crystal & symmetry & system & theory & remark & m$_e$* [m_0] & experiment \\
\hline
rhombohedral Al$_6$SbAs$_5$ & R3 & - & DFT (PBEsol) & - & 0.14 & - \\
BiMoN3 & Ama2 & -2% uniaxial strain along [100] & DFT (PBEsol) & - & 0.44 & - \\
rhombohedral SrReF$_6$ & R$\bar{3}$ & - & vdW-DF & doubtful & 3.93 & - \\
monoclinic C$_9$H$_6$CrO$_3$ & P2$_1$/m & at a pressure of 1 GPa & TASK & doubtful & 3.20 & - \\
monoclinic GaPO$_4$ & C2/m & lattice parameters set to GaVO$_4$ values & r2SCAN meta-GGA & - & 0.29 & - \\
orthorhombic Al$_6$S$_2$OSe$_6$ & Imm2 & - & DFT-LDA & - & 0.24 & - \\
C18H10F3NO6S4 & P-1 & at 3 GPa & rVV10 & doubtful & 6.18 & - \\
orthorhombic Ge$_2$SeTe & Pmn2$_1$ & (010)-plane biaxial strain: +2.4%, cell clamped out of plane & DFT-LDA & - & 0.25 & - \\
CsKLaBiSe4 & P2/m & - & mBEEF & doubtful & 0.35 & - \\
orthorhombic Cd$_2$ZnSSe$_2$ & Cmc2$_1$ & +2.4% [100] uniaxial strain, lateral dimensions fixed & vdW-DF-cx & - & 0.09 & - \\
monoclinic BaO$_6$Br$_2$ & C2/c & - & TPSS & doubtful & 1.52 & - \\
hexagonal KSnAs & P6$_3$mc & - & DFT-LDA & - & 0.09 & - \\
monoclinic Ba$_2$GeSe$_2$S$_2$ & P2$_1$/m & - & vdW-DF-cx & doubtful & 0.64 & - \\
tetragonal SnO$_2$ & I4/m & strained +3.38% in shear between [100] and [001] & DFT (PBEsol) & - & 0.30 & unstrained SnO2 (P42/mnm): electron mass = 0.3 m_e (density-of-states) \\
hexagonal SrNiO$_3$ & P6$_3$/mmc & at a pressure of 3 GPa & r2SCAN+rVV10 & - & 1.28 & - \\
trigonal BiSF & P3m1 & - & DFT-LDA & - & 0.49 & - \\
BaNiO3 & P63mc & - & r2SCAN meta-GGA & doubtful & 1.48 & - \\
rhombohedral Rb$_2$K$_2$CdBi$_2$ & R$\bar{3}$m & -1% isotropic strain within the (10$\bar{1}$0) plane & DFT (PBEsol) & - & 0.17 & - \\
MgAg2SnS4 & P-42m & - & rSCAN & - & 0.20 & - \\
monoclinic GaSbAl$_4$N$_2$P$_4$ & Cm & - & SCAN+rVV10 & - & 0.34 & - \\
rhombohedral In$_5$GaAlN$_7$ & R3m & uniaxial strain ∥ [0001]: -1.5% & r2SCAN meta-GGA & - & 0.13 & - \\
monoclinic NaLiMgZrSe$_4$ & P2/m & - & HSE06 hybrid DFT & - & 0.48 & - \\
triclinic C$_{14}$H$_6$Br$_2$O$_2$ & P$\bar{1}$ & at a pressure of 8 GPa & MGGAC & doubtful & 1.56 & - \\
tetragonal SrTa$_2$O$_6$ & P4/mmm & - & rVV10 & doubtful & 0.42 & - \\
monoclinic ScBiSe$_3$ & P2$_1$/m & - & DFT-LDA & - & 0.47 & - \\
monoclinic C$_6$N$_6$S$_3$ & P2$_1$ & - & rVV10 & - & 1.26 & - \\
trigonal CsCdBiBr$_6$ & P312 & - & TM & doubtful & 1.24 & - \\
trigonal AlSiO$_3$ & P$\bar{3}$1m & uniaxial strain ∥ [1$\bar{1}$00]: +2% & DFT (PBEsol) & - & 1.06 & - \\
C26H26S2 & P-1 & - & optB88-vdW & doubtful & 3.41 & - \\
monoclinic SiF$_4$ & C2/c & (001)-plane biaxial strain: +2%, cell clamped out of plane & HSE06+D3 & - & 0.65 & - \\
triclinic C$_{18}$H$_4$F$_4$N$_4$O$_4$ & P$\bar{1}$ & - & r2SCAN+D3(BJ) & doubtful & 4.08 & - \\
monoclinic In$_5$AlP$_6$ & Pm & +0.75% isotropic strain within the (010) plane & HSE06 hybrid DFT & - & 0.11 & - \\